Simulation summary

MoSi3C4 (P3m1)
functional: PBEsol
cell volume per atom: 10.9 A^3/atom